Calculated properties

Crystal; Symmetry; System; Functional; Remark; Result
ScNbSi; P4/nmm; (100) surface, 3.8 Å film; r2SCAN+rVV10; doubtful: it includes the strain energy of another functional's geometry; surface energy σ 2.05 J/m^2
monoclinic CsRbBi₂S₄; C2, no. 5; (100) surface plane, 11.8 Å thick layer; PET-MAD-S 1.6 (machine-learned potential); -; surface energy σ 0.26 J/m^2
tetragonal La₄YSn₃; I4/mcm, no. 140; (100) surface plane, 12.4 Å thick layer; r2SCAN; -; density of states N(E) averaged over approximately EF ± 0.2 eV 0.930 states/eV per atom
orthorhombic InGa₄As₄Sb; Imm2, no. 44; -; r2SCAN; -; formation energy from the elements -0.37 eV/atom